With r2SCAN, we obtain for tetragonal LaMg4Pd2 (P42/mnm, #136) a magnitude of the Mg quadrupole coupling constant of 6.57 MHz, a highest Mg NQR frequency of 1.92 MHz, an electric field gradient Vzz at Pd of 9.32 ×10²¹ V/m², a ηQ(Pd) of 0.39, a magnitude of the Pd quadrupole coupling constant of 149 MHz and a highest Pd NQR frequency of 43.4 MHz.
With r2SCAN+rVV10, we obtain for monoclinic KAg2PSe3S (Cm, #8) a DOS effective mass md* of the conduction band of 0.21 m_e, an effective density of states in the conduction band at 300 K of 2.4e+18 per cm³, an energy separation to the next conduction band of 1.88 eV, a hole mass of 0.49 m_e, a mdh* of 0.48 m_e and an effective valence band density of states (300 K) of 8.3e+18 per cm³.
With r2SCAN, we obtain for orthorhombic Sc6NiZn5 (Cmmm, #65) a maximum ρλ over the transport axes of 20.7 ×10⁻¹⁶ Ω m².
Calculations on tetragonal ScMg2Sb (P4/mmm, #123) with r2SCAN yield a spectral position of the reflectivity minimum of 650 nm and a reflectance at the dip minimum of 42 %.
Calculations on orthorhombic ScV2Ru5B2 (Cmmm, #65) with r2SCAN yield an orbital-resolved DOS at EF for Sc 3d (eV⁻¹ per Sc atom) of 0.27, an orbital-resolved DOS at EF for V 3d (eV⁻¹ per V atom) of 0.54, an orbital-resolved DOS at EF for Ru 4d (eV⁻¹ per Ru atom) of 0.58 and an orbital-resolved DOS at EF for B 2p (eV⁻¹ per B atom) of 0.13.
With r2SCAN, we obtain for trigonal AgZnScF6 (P-31c, #163) a shortest Sc–F bond length of 2.03 angstrom, a shortest Zn–F bond length of 2.04 angstrom and a shortest Ag–F bond length of 2.47 angstrom.
With r2SCAN+rVV10, we obtain for rhombohedral La2PTe (R3m, #160) an average net Bader charge per La atom of 1.58 e, an average net Bader charge per P atom of -1.87 e and an average net Bader charge per Te atom of -1.28 e.
With r2SCAN+rVV10, we obtain for monoclinic C5H6FN3O3 (P21/m, #11) a compression modulus of 19 GPa.
With r2SCAN, we obtain for cubic YScIrAg (F-43m, #216) an atomic volume of 19.8 Å^3/atom.
Calculations on cubic Na4BaCu3F12 (Im-3, #204) with r2SCAN shifted to the HSE06 gap yield a long-wavelength refractive index of 1.45, a high-frequency dielectric constant ε∞ of 2.09, an optical constant n at 589 nm of 1.45, a Vd of 85, a direct absorption onset at α = 1 μm⁻¹ of 5.93 eV and a calculated energy difference ΔE (absorption onset minus band gap) of 0.44 eV.
Calculations on Ba2Ca3Pt2 (C2/m) with r2SCAN yield an interband contribution to ε2 at 0.5 eV of 47, an interband contribution to ε2 at 0.75 eV of 35, an interband contribution to ε2 at 1 eV of 28, an interband contribution to ε2 at 1.25 eV of 23, an interband contribution to ε2 at 1.5 eV of 18 and an interband contribution to ε2 at 2 eV of 11.
Calculations on Rb4ZnBi2 (R-3m) with r2SCAN+rVV10 yield a Rb 4p orbital occupancy per atom of 6.0, a band center ε_4p − E_VBM of occupied Rb states of -12.03 eV, a Zn 3d orbital occupancy per atom of 10, a band center ε_3d − E_VBM of occupied Zn states of -6.84 eV, a Bi 6s orbital occupancy per atom of 1.8 and a band center ε_6s − E_VBM of occupied Bi states of -9.61 eV.